Calculated properties

| Formula | Space group | Case | Theory | Remark | Result |
|---|---|---|---|---|---|
| excess Cu atom in non-crystalline GeO<sub>2</sub> | - | charge state 0, ground-state site in each structural model, averaged over models | DFT-r2SCAN | not checked against measurements; a learned potential made the glass | incorporation energy with respect to bulk Cu 1.45 eV; E<sub>sol</sub> (ref. free Cu atom) -2.44 eV |
| excess Ta atom in non-crystalline Ti<sub>37</sub>Al<sub>27</sub>C<sub>36</sub> | - | initial guess: largest voids, structure relaxed, mean across sites | RPBE on r2SCAN geometries | not checked against measurements; a learned potential made the glass | incorporation energy with respect to bulk Ta 0.06 eV |
| hexagonal ZrB<sub>2</sub> | #191 | H at a vacancy trap on the Zr sublattice, H coordinated by 1 B, vacancy formation energy included, H referenced to H<sub>2</sub> gas and removed Zr to elemental Zr | RPBE on rescaled r2SCAN geometries | not checked against measurements | E<sub>sol</sub> (no ZPE) 5.35 eV; dissolution energy with r2SCAN zero-point correction 5.45 eV |
| an extra Co atom in amorphous SiOCN with 11% H | - | charge +2, Fermi level at mid-gap, mean over cells' lowest sites | DD-PBE0 on r2SCAN geometries | not checked against measurements; the glass is a bond-switching model | E<sub>sol</sub> (ref. free Co atom) -0.59 eV |
| ordinary-density a-SiO<sub>2</sub> from a bond-switching model, with one extra In atom | - | q = +3, E<sub>F</sub> = E<sub>g</sub>/2 above the VBM, average of the lowest-energy sites of all cells | r2SCAN+rVV10 on r2SCAN geometries | not checked against measurements; the glass is a bond-switching model | incorporation energy with respect to bulk In 6.89 eV; E<sub>sol</sub> (ref. free In atom) 4.24 eV |
| SiO<sub>2</sub> in the amorphous state | - | one HF molecule, lowest-energy site in one cell, centered 2.78 Å from the nearest atom of the pristine glass, shortest contact H–O 1.78 Å | PBE0-D3(BJ) on r2SCAN+rVV10 geometries | not checked against measurements; a learned potential made the glass | dissolution energy (referenced to the free gas, negative if favorable) -0.42 eV |
| Nb2N | P-31m | Ag on Nb's site | optB86b-vdW on r2SCAN geometries | not checked against measurements | dissolution energy of Ag with elemental bulk Ag and Nb as reference states 3.26 eV |
| tetragonal Ti<sub>2</sub>CN | #141 | Al<sub>i</sub> defect, ordered alloy | PBEsol on r2SCAN geometries | not checked against measurements | E<sub>sol</sub>(Al) vs. bulk Al 7.53 eV |
| magnesium interstitial in amorphous hydrogenated silicon, 10 at.% hydrogen | - | q = +1, E<sub>F</sub> = E<sub>g</sub>/2 above the VBM, average of the lowest-energy sites of all cells | DD-PBE0 on r2SCAN geometries | not checked against measurements; a learned potential made the glass; charge or spin leaves the guest in some cells; the glass settled further in some cells | E<sub>sol</sub> (ref. free Mg atom) -1.18 eV |
| a-Si:H with 10 at.% H (H<sub>12</sub>Si<sub>108</sub> model) | - | one triplet O2 molecule, lowest-energy site in one cell, centered 2.22 Å from the nearest atom of the pristine glass, shortest contact O–H 2.35 Å | r2SCAN on r2SCAN+rVV10 geometries | not checked against measurements; a learned potential made the glass; the search can miss sites where the gas takes an electron or reacts; for the intact gas, which may also react with the glass | dissolution energy (referenced to the free gas, negative if favorable) 0.19 eV |
| Al<sub>2</sub>O<sub>3</sub> in the amorphous state | - | one H2 molecule, lowest-energy site in one cell, centered 2.46 Å from the nearest atom of the pristine glass, shortest contact H–O 2.15 Å | r2SCAN+rVV10 | not checked against measurements; a learned potential made the glass | dissolution energy (referenced to the free gas, negative if favorable) -0.06 eV; zero-point vibrational energy (ZPVE) correction to the solution energy 0.13 eV |
| phosphosilicate glass (PSG) with P:Si = 1:8 (Si<sub>32</sub>P<sub>4</sub>O<sub>74</sub> model) | - | one H2O molecule, lowest-energy site in one cell, centered 2.16 Å from the nearest atom of the pristine glass, shortest contact H–O 1.70 Å | rev-vdW-DF2 on r2SCAN+rVV10 geometries | not checked against measurements; the glass is a bond-switching model | dissolution energy (referenced to the free gas, negative if favorable) -0.52 eV |
| an extra Cu atom in amorphous Ta50C25N25 | - | relaxed from the largest voids, mean over sites | RPBE on r2SCAN geometries | not checked against measurements; a learned potential made the glass | incorporation energy with respect to bulk Cu 0.75 eV |
| an extra Mo atom in amorphous Zr2Al2O7 | - | charge 0, mean over cells' lowest sites | r2SCAN+rVV10 on r2SCAN geometries | not checked against measurements; a learned potential made the glass | incorporation energy with respect to bulk Mo 3.48 eV; E<sub>sol</sub> (ref. free Mo atom) -2.51 eV |
| cubic NiAl | #221 | W<sub>Al</sub> defect | PBEsol on r2SCAN geometries | not checked against measurements | dissolution energy of W with elemental bulk W and Al as reference states 2.33 eV |
| cubic TaC | #225 | Ag<sub>i</sub> defect | PBEsol on r2SCAN geometries | not checked against measurements; it pushes an atom of C off its site | E<sub>sol</sub>(Ag) vs. bulk Ag 10.42 eV |
| tetragonal CuAl<sub>2</sub> | #140 | Cl at a vacancy trap on the Cu sublattice, Cl neighbors: 4 Al + 2 Cu, one Al relocated (Al site → Cu site), incl. vacancy formation energy, μ(Cl) from HCl (reactant) and H<sub>2</sub> (product), μ(Cu) from elemental Cu | RPBE on rescaled r2SCAN geometries | not checked against measurements | E<sub>sol</sub> (no ZPE) 2.60 eV; dissolution energy with r2SCAN zero-point correction 2.59 eV |
| tetragonal TiAlN<sub>2</sub> | #141 | Mn<sub>i</sub> defect, ordered alloy | DFT-r2SCAN | not checked against measurements | E<sub>sol</sub>(Mn) vs. bulk Mn 7.82 eV |
| ZrN | Fm-3m | interstitial Mn | PBEsol on r2SCAN geometries | not checked against measurements | E<sub>sol</sub>(Mn) vs. bulk Mn 6.64 eV |
| excess W atom in non-crystalline MoN | - | initial guess: largest voids, structure relaxed, mean across sites | DFT-r2SCAN | not checked against measurements; a learned potential made the glass | incorporation energy with respect to bulk W 0.78 eV |
| hexagonal Zr | #194 | one oxygen atom captured by a single vacancy, O neighboring 5 Zr, incl. vacancy formation, μ_O from O<sub>2</sub>(g) | PBEsol on rescaled r2SCAN geometries | not checked against measurements; a site further from the vacancy may bind it more | E<sub>sol</sub> (no ZPE) -3.56 eV; dissolution energy with r2SCAN zero-point correction -3.54 eV |
| amorphous SiOCN with 11 at.% H (Si<sub>40</sub>O<sub>40</sub>N<sub>18</sub>C<sub>10</sub>H<sub>14</sub> model) | - | one HF molecule, lowest-energy site in one cell, centered 1.73 Å from the nearest atom of the pristine glass, shortest contact H–N 1.68 Å | r2SCAN+rVV10 | not checked against measurements; the glass is a bond-switching model; for the intact gas, which may also react with the glass | dissolution energy (referenced to the free gas, negative if favorable) -0.65 eV; zero-point vibrational energy (ZPVE) correction to the solution energy 0.08 eV |
| excess In atom in non-crystalline Si<sub>2</sub>N<sub>2</sub>O | - | q = +3, E<sub>F</sub> = E<sub>g</sub>/2 above the VBM, average of the lowest-energy sites of all cells | DFT-r2SCAN | not checked against measurements; a learned potential made the glass; the guest binds to a flaw of the glass in some cells | incorporation energy with respect to bulk In 5.44 eV; E<sub>sol</sub> (ref. free In atom) 3.04 eV |
| BPSG with an atomic ratio B:P:Si = 3:2:14 (modeled as Si<sub>28</sub>B<sub>6</sub>P<sub>4</sub>O<sub>75</sub>) | - | one Cl2 molecule, lowest-energy site in one cell, centered 2.87 Å from the nearest atom of the pristine glass, shortest contact Cl–O 2.40 Å | PBE0-D3(BJ) on r2SCAN+rVV10 geometries | not checked against measurements; the glass is a bond-switching model | dissolution energy (referenced to the free gas, negative if favorable) -0.19 eV |
| amorphous SiBCN with 8 at.% H (Si<sub>28</sub>B<sub>24</sub>N<sub>54</sub>C<sub>8</sub>H<sub>10</sub> model) | - | one Ar atom, lowest-energy site in one cell, centered 3.02 Å from the nearest atom of the pristine glass, shortest contact Ar–H 3.02 Å | r2SCAN on r2SCAN+rVV10 geometries | not checked against measurements; the glass is a bond-switching model | dissolution energy (referenced to the free gas, negative if favorable) -0.11 eV |
| Pd2Si | P-62m | F trapped at a vacancy of Si, the lowest of the inequivalent Si sites, F next to 1 Si, host Si displaced off the lattice sites, including the vacancy's formation, F taken from F2 gas, removed Si referred to the pure element | RPBE on rescaled r2SCAN geometries | not checked against measurements | E<sub>sol</sub> (no ZPE) 0.61 eV; dissolution energy with r2SCAN zero-point correction 0.63 eV |
| hexagonal TaSi<sub>2</sub> | #180 | Li<sub>Ta</sub> defect | optB86b-vdW on r2SCAN geometries | not checked against measurements | dissolution energy of Li with elemental bulk Li and Ta as reference states 1.99 eV |
| additional Ba atom in F-doped silica glass (SiOF) with 7% F | - | q = +1, E<sub>F</sub> = E<sub>g</sub>/2 above the VBM, average of the lowest-energy sites of all cells | DD-PBE0 on r2SCAN geometries | not checked against measurements; the glass is a bond-switching model | E<sub>sol</sub> (ref. free Ba atom) -3.38 eV |
| amorphous SiO2 with one OH group to six Si (modelled as Si36O75H6) | - | one CO2 molecule, at one cell's lowest site, centred 3.02 Å from the nearest atom of the undisturbed glass, closest contact O to O 2.99 Å | rev-vdW-DF2 on r2SCAN+rVV10 geometries | not checked against measurements; the glass is a bond-switching model | dissolution energy (referenced to the free gas, negative if favorable) -0.44 eV |
| excess Cu atom in non-crystalline HfO<sub>2</sub> | - | q = +2, E<sub>F</sub> = E<sub>g</sub>/2 above the VBM, average of the lowest-energy sites of all cells | PBEsol on r2SCAN geometries | not checked against measurements; a learned potential made the glass; the glass settled further in some cells | incorporation energy with respect to bulk Cu 1.77 eV; E<sub>sol</sub> (ref. free Cu atom) -2.30 eV |
| orthorhombic NiSi | #62 | Ti<sub>i</sub> defect | PBEsol on r2SCAN geometries | not checked against measurements; it pushes an atom of Ni off its site | E<sub>sol</sub>(Ti) vs. bulk Ti 1.81 eV |
| extra La atom in amorphous phosphosilicate with eight Si per P | - | q = +1, E<sub>F</sub> = E<sub>g</sub>/2 above the VBM, average of the lowest-energy sites of all cells | HSE06 on r2SCAN geometries | not checked against measurements; the glass is a bond-switching model | E<sub>sol</sub> (ref. free La atom) -7.06 eV |